Computed values

* HfZrMoIr in F4̄3m, cubic, (110)-oriented surface, thickness t = 6.9 Å: r²SCAN work function 4.35 eV
* Cs₂BiF₆ in P3̄m1, trigonal, neutral F monovacancy, 27-atom supercell, referenced to the pure elements: GGA-PBEsol (remark: doubtful: a missing or small moment may come from starting with too little spin, or none) formation energy 1.52 eV
* hexagonal InGaO₃ in P6₃/mmc, hexagonal, Be at the In position, 1 out of 6: GGA-PBEsol lattice constant a 3.315 Å, lattice constant c 11.90 Å, mean distance from the doped site to its 6 nearest neighbours 2.197 Å, change in volume per atom -1.451 %
* Ti₂Te in C2/m, monoclinic, (100)-oriented surface, thickness t = 14.1 Å: vdW-DF-C09 work function 3.71 eV
* Mo₃IrPtAl₃ in R3, rhombohedral, neutral Ir on the Pt site, 32 atoms per supercell: SCAN+rVV10 density of states within about 0.4 eV of the Fermi level 0.761 states/eV per atom
* Cs2MoBr6 in Fm-3m, Se substituting for Br, 1 in 24: optB88-vdW density of states within about 0.4 eV of the Fermi level 0.370 states/eV per atom, spin polarisation near the Fermi level 98.22 %, net spin moment of the cell 7 μB, largest spin moment on one atom 1.788 μB
* Ga3Al2N2P3 in I-4m2: HSE06 calculated widest gap near the Fermi level 0.737 eV, calculated gap between filled and empty levels 0.737 eV
* SrAg₉Zn₃ in C2/m, monoclinic, neutral interstitial O atom, 26-atom supercell, referenced to the pure elements: HSE06 (remark: doubtful: it includes the strain energy of another functional's geometry) formation energy -1.38 eV
* Mg₄Cd₈Hg₄AsTe₁₅ in P1, triclinic: r²SCAN calculated widest gap near the Fermi level 1.106 eV, calculated gap between filled and empty levels 0.000 eV
* Ga₂NP in R3m, rhombohedral, Al at the Ga position (next to 4 N), 1 out of 16: SevenNet-l3i5 (machine-learned potential) substitution energy -1.62 eV
* Mg₇In₂Ga₂ in C2/m, monoclinic: HSE06 (remark: doubtful: it includes the strain energy of another functional's geometry) formation energy -0.07 eV/atom
* HfTiN₂ in P6₃/mmc, hexagonal: GGA-PBEsol volume 10.5 Å³/atom
* Fe₂Co in P3̄m1, trigonal, Ga at the Co position, 1 out of 9: r²SCAN density of states within about 0.4 eV of the Fermi level 0.486 states/eV per atom, spin polarisation near the Fermi level -40.99 %, net spin moment of the cell 63.05 μB, largest spin moment on one atom 2.859 μB
* Ru₂O₅ in C2/c, monoclinic, S at the O position (site 2 of 3), 1 out of 20: r2SCAN+D3(BJ) density of states within about 0.4 eV of the Fermi level 0.609 states/eV per atom
* Zr₂N in I4₁/amd, tetragonal, O at the N position, 1 out of 10: r²SCAN substitution energy -1.61 eV
* Al₄PAs₂Sb in I4̄2m, tetragonal: GGA-PBEsol elastic constant C13 53.22 GPa, elastic constant C33 103.4 GPa, elastic constant C44 49.11 GPa, Poisson's ratio (Hill average) 0.272, Vickers hardness (empirical estimate) 5.698 GPa, longitudinal speed of sound in a polycrystal 5.776 km/s